Simulation summary

beta-Ga2O3 [#12], Rh substituting for Ga (Rh_Ga), octahedral Ga site, neutral charge state, defect concentration 1 × 10²⁰ cm⁻³ / r²SCAN + T-matrix and Boltzmann transport (remark: this method missed its lab check) / mean phonon-defect scattering rate from the mass change alone (1.5 THz): 0.11 ns⁻¹ / mean phonon-defect scattering rate from the mass change alone (2 THz): 0.46 ns⁻¹ / mean phonon-defect scattering rate from the mass change alone (3 THz): 3.4 ns⁻¹ / mean phonon-defect scattering rate from the mass change alone (4 THz): 15 ns⁻¹ / mean phonon-defect scattering rate from the mass change alone (6 THz): 9.7 ns⁻¹